formula; symmetry; case; method; remark; result
DyInSe2; R-3m; -; PBEsol; -; "⟨vF⟩ 0.651 10⁵ m/s; spin polarization near the Fermi level -89.97 %; max. atomic spin moment ms 4.732 μ_B"
WIrNi2; I4/mmm; -; HSE06; -; ⟨vF⟩ 4.540 10⁵ m/s
α-ditantalum carbide; P-3m1; -4.5% biaxial strain parallel to (10-10); v2-sregTM; doubtful; ⟨vF⟩ 4.199 10⁵ m/s
MgSn3; Pm-3m; -; HSE06; doubtful; ⟨vF⟩ 9.560 10⁵ m/s
TiRh3; Pm-3m; +3.6% biaxial strain parallel to (110); HSE06; -; ⟨vF⟩ 5.782 10⁵ m/s
SrAgSn; P-6m2; -; r2SCAN+D3(BJ)-ATM; doubtful; ⟨vF⟩ 8.773 10⁵ m/s
NbWMo2; Fm-3m; on the lattice of NbWCr2; HSE06; doubtful; ⟨vF⟩ 9.404 10⁵ m/s
hafnium(III) nitride; P63/mmc; -; HSE06; doubtful; ⟨vF⟩ 8.090 10⁵ m/s
tantalum(III) nitride; P63mc; -; r²SCAN; doubtful; ⟨vF⟩ 2.507 10⁵ m/s
ordered Mg0.5Zn0.5Ag; P4/mmm; -; PBEsol; doubtful; ⟨vF⟩ 12.47 10⁵ m/s
Cu3Au-type Ni3Sn; -; +2.4% [001] uniaxial strain, lateral dimensions fixed; LDA; -; ⟨vF⟩ 1.420 10⁵ m/s
barium digermanide; P6/mmm; -; PBEsol; doubtful; ⟨vF⟩ 5.346 10⁵ m/s
CsCl-type iron monosilicide; -; ε_[001] = -0.5%, uniaxial; PBEsol; doubtful; ⟨vF⟩ 1.662 10⁵ m/s
PdNiIn2; P3m1; -; rSCAN; doubtful; ⟨vF⟩ 3.920 10⁵ m/s
dicopper selenide; P-3m1; -; LDA; doubtful; ⟨vF⟩ 5.057 10⁵ m/s
rock-salt zirconium monosulfide; Fm-3m; -; HSE06; -; "⟨vF⟩ 9.427 10⁵ m/s; relative total energy (P4/nmm phase taken as zero) 119.8 meV/atom"